Computed values

GGA-PBEsol run on (2×1) reconstruction of clean Si(001), band of the Si-Si stretch of SiH3 bonded to Si (one mode per cell) at the reacting site after the step Si2H6(g) → Si2H5* + H* (at neighbouring atoms of two dimers in one row (bare Si and bare Ge)), 2.4 nm² cell (remark: the product may have lower forms) finished: harmonic vibrational frequency = 414 1/cm
r2SCAN meta-GGA run on bixbyite diindium trioxide (Ia3̄, cubic), native O interstitial neighboring a native O interstitial, charge 0, C1 symmetry, local vibrational mode: the highest of 2, mainly a stretch of O-O (remark: its lab check passed, but had no case like this) finished: harmonic frequency = 925 1/cm, harmonic frequency with ¹⁸O replacing ¹⁶O at both O sites of the defect = 900 1/cm, ω_harm (¹⁶O → ¹⁸O at an O 1.49 Å from the defect O) = 898 1/cm
GGA-PBEsol run on α-cristobalite SiO₂(101) surface with 4.9 single silanol groups per nm², band of the bend of OH bonded to Si (mixed with the motion of the slab's own bonds; Si-O stretch of OH bonded to Si; 2 modes per cell) at the reacting site before the step O-H* + InMe3 → O-InMe2* + CH4, 1.6 nm² cell (remark: such values missed their lab check in r2SCAN+rVV10) finished: intensity-weighted band center in the harmonic approximation = 991 1/cm
r2SCAN meta-GGA run on InGaZnO₄ (indium gallium zinc oxide) (P2/m, monoclinic), In-site vacancy neighboring N replacing O, Ga and Zn ordered in rows, charge +2, C1 symmetry, local vibrational mode: the highest of 3 (remark: its lab check passed, but had no case like this) finished: harmonic frequency = 1276 1/cm, harmonic vibrational frequency with the defect's ¹⁴N replaced by ¹⁵N = 1254 1/cm
rev-vdW-DF2 run on hydroxylated monoclinic HfO₂(1̄11) with terminal and bridging OH densities of 2.3 and 2.3 nm⁻² respectively, band of the antisymmetric deformation of CH3 bonded to N (4 modes per cell) at the reacting site after the step O-H* + SiMe2(NMe2)2 → O-SiMe2(NMe2)* + HNMe2, 1.3 nm² cell (remark: such values missed their lab check in r2SCAN+rVV10; the product may have lower forms) finished: intensity-weighted band center in the harmonic approximation = 1448 1/cm
r2SCAN+rVV10 run on β-Si3N4(0001) with 6.0 NH2 and 6.0 NH per nm², gain peak (mostly the N-H stretch of hydrogen-bonded NH2 bonded to two Si; the lower in wavenumber of 2 such) in the infrared difference spectrum (after less before, reacting groups only, field normal to the surface, 20 cm-1 line width) of the step N-MoF5* + N2H4 → N-MoF4(NHNH2)* + HF (earlier: MoF6 binds at N-H and loses F as HF; one surface proton had also moved), 1.5 nm² cell (remark: such values missed their lab check in r2SCAN+rVV10; the product may have lower forms) finished: harmonic vibrational frequency = 3103 1/cm
r2SCAN meta-GGA run on sinoite (disilicon dinitride oxide), interstitial H atom neighboring Al replacing Si, charge 0, C1 symmetry, local vibrational mode: the highest of 2, mainly a stretch of N-H finished: harmonic frequency = 3302 1/cm, ω_harm (defect H → D) = 2409 1/cm, ν̃_harm (¹⁴N → ¹⁵N at an N 1.03 Å from the defect H) = 3295 1/cm
PBEsol at r2SCAN's lattice run on 4H-carborundum, C on the Si site neighboring As replacing Si, 4H polytype, charge +1, C1 symmetry, local vibrational mode: the 2nd highest of 6 found about its light atoms, mostly of atoms other than the defect's C, in a phonon gap (remark: its lab check passed, but had no case like this; the defect has a further local mode, which wasn't calculated) finished: harmonic frequency = 701 1/cm
RPBE at r2SCAN's lattice run on α-Al2O3 (R-3c), C on O's site next to Ga on Al's site, charge +2, C1 symmetry, local vibrational mode: the only one (remark: its lab check passed, but had no case like this) finished: harmonic frequency = 925 1/cm
ωB97X-D3(BJ) run on gaseous SbH2F⁺, doublet, rearranged, cation of: fluorodihydridoantimony finished: harmonic frequency ω_1 (of 6 modes, lowest first) = 264 1/cm, harmonic frequency ω_2 (of 6 modes, lowest first) = 330 1/cm, harmonic frequency ω_3 (of 6 modes, lowest first) = 536 1/cm, harmonic frequency ω_4 (of 6 modes, lowest first) = 719 1/cm, harmonic frequency ω_5 (of 6 modes, lowest first) = 809 1/cm, harmonic frequency ω_6 (of 6 modes, lowest first) = 4010 1/cm